compound, symmetry, method, result
K2La2Si3O10, I4/mmm, MACE-MPA-0 (machine-learned potential), Voigt–Reuss–Hill shear modulus 73.44 GPa; polycrystalline Young's modulus (Hill) 182.8 GPa; single-crystal elastic constant C11 236.6 GPa; single-crystal elastic constant C12 102.9 GPa; single-crystal elastic constant C13 71.00 GPa; single-crystal elastic constant C33 150.6 GPa
MgNiCo4O8, F-43m, PET-OMat-S (machine-learned potential), Voigt–Reuss–Hill shear modulus 58.46 GPa; polycrystalline Young's modulus (Hill) 159.2 GPa; single-crystal elastic constant C11 241.9 GPa; single-crystal elastic constant C12 167.6 GPa; single-crystal elastic constant C44 79.18 GPa; polycrystalline Poisson's ratio ν (Hill average) 0.362